{"formula": "WZnN2", "sg": "P-6m2", "xc": "B3LYP", "calculated Eg [eV]": 0.00}
{"formula": "BaTiGe3O9", "sg": "P-6c2", "xc": "r²SCAN, of the electrons alone, at long wavelengths", "refraction index": 1.849, "linear birefringence": 0.073, "experimental value": "BaTiGe3O9 (hexagonal, benitoite-like superstructure): refractive index = 1.838 (single crystal, at 589 nm, in the basal plane, 298 K, quenched)"}
{"formula": "Li5H", "sg": "R-3m", "xc": "r²SCAN", "bulk modulus [GPa]": 17, "shear modulus G [GPa]": 8, "elastic modulus (E) [GPa]": 22}
{"formula": "SnMgBa", "sg": "P4/nmm", "xc": "LDA", "ρ [g/cm3]": 5.04, "DOS(EF) [per eV per atom]": 0.12}